Computed values

[LAK + Landauer transport] Cu solute at the bcc Mo Σ17(530)[001] STGB, substitutional at Mo site, 1.15 solute atoms/nm² (remark: the same calculation in r2SCAN missed its lab check on pure metals' clean boundaries; may not be converged): excess specific resistance relative to the clean boundary = -0.079 fΩ m², specific resistance = 0.857 fΩ m², ⟨R⟩, average electron reflection probability = 49.7 %, conductance per area from the Landauer formula = 0.5801 ×10¹⁵ S/m²
[PBEsol + Landauer transport] B at the symmetric (112̄1)[11̄00] tilt GB in Ru (hcp), interstitial, 2.39 solute atoms/nm² (remark: the same calculation in r2SCAN missed its lab check on pure metals' clean boundaries; may not be converged): excess specific resistance relative to the clean boundary = 0.15 fΩ m², specific resistance = 0.547 fΩ m², ⟨R⟩, average electron reflection probability = 46.1 %, conductance per area from the Landauer formula = 0.8417 ×10¹⁵ S/m²
[r²SCAN + Landauer transport] Mn at the Σ5 (210)[001] symmetric tilt grain boundary in fcc Cu, substituting for Cu, 7.0 solute atoms per nm² (remark: this method missed its lab check on pure metals' clean boundaries; what a magnetic solute adds depends strongly on the functional; may not be converged): excess specific resistance relative to the clean boundary = 0.158 fΩ m², specific resistance = 0.300 fΩ m², ⟨R⟩, average electron reflection probability = 25.7 %, conductance per area from the Landauer formula = 0.8590 ×10¹⁵ S/m²
[PBEsol + Landauer transport] asymmetric Σ27 35.4° (1 4̄ 1)/(1̄1 4̄ 5) GB in CsCl-type NiAl with Al on Ni sites, antisite coverage 1.92 atoms/nm², most stable arrangement identified (remark: the same calculation in r2SCAN missed its lab check on pure metals' clean boundaries; includes any change in the boundary's own structure): excess specific resistance relative to the clean boundary = -0.017 fΩ m²
[r²SCAN + Landauer transport] Cl at the Σ3 (111)[1-10] symmetric tilt grain boundary (coherent twin) in fcc Ir, substituting for Ir, 5.21 solute atoms per nm² (remark: this method missed its lab check on pure metals' clean boundaries; the solute changed the boundary's structure; may not be converged): excess specific resistance relative to the clean boundary = 0.753 fΩ m², specific resistance = 0.851 fΩ m², ⟨R⟩, average electron reflection probability = 61.7 %, conductance per area from the Landauer formula = 0.7249 ×10¹⁵ S/m²
[r²SCAN + Landauer transport] tungsten on the Al sublattice at the Σ3 (112)[11̄0] symmetric tilt grain boundary in RuAl with the CsCl structure, solute coverage 2.29 atoms/nm² (remark: this method missed its lab check on pure metals' clean boundaries; may not be converged): excess specific resistance relative to the clean boundary = 0.149 fΩ m², specific resistance = 0.804 fΩ m², ⟨R⟩, average electron reflection probability = 52.4 %, conductance per area from the Landauer formula = 0.6513 ×10¹⁵ S/m²
[r²SCAN + Landauer transport] nitrogen at a Σ7 (321)[1̄11] symmetrical tilt grain boundary in face-centered cubic rhodium, interstitial, 1.23 solute atoms/nm² (remark: this method missed its lab check on pure metals' clean boundaries; may not be converged): excess specific resistance relative to the clean boundary = -0.006 fΩ m², specific resistance = 0.497 fΩ m², ⟨R⟩, average electron reflection probability = 53.5 %, conductance per area from the Landauer formula = 1.076 ×10¹⁵ S/m²
[r²SCAN + Landauer transport] Cl substituting for Al at the (211) twin boundary in θ-CuAl2, solute coverage 2.71 atoms/nm² (remark: this method missed its lab check on pure metals' clean boundaries; may include another fault beside the boundary; the solute changed the boundary's structure; may not be converged): excess specific resistance relative to the clean boundary = 0.165 fΩ m², specific resistance = 1.08 fΩ m², ⟨R⟩, average electron reflection probability = 50.6 %, conductance per area from the Landauer formula = 0.4695 ×10¹⁵ S/m²